Simulation summary

ordered In0.5Al0.5Sb (No. 156), +2.4% equibiaxial strain in (0001)
functional: HSE06
computed smallest direct gap: 0.588 eV

K5CuSe3 (No. 189), +1.5% equibiaxial strain in (0001)
functional: HSE06
computed smallest direct gap: 1.623 eV

ordered In0.5Ga0.5YN2 (No. 111)
functional: PBEsol
computed smallest direct gap: 0.429 eV

TiGeO4 (No. 115)
functional: AM05
computed smallest direct gap: 1.919 eV